Mg₂NbPd₃(110) surface in P4/mmm, #123, film thickness 4.1 Å
functional: r2SCAN
E_surf: 1.6 J m-2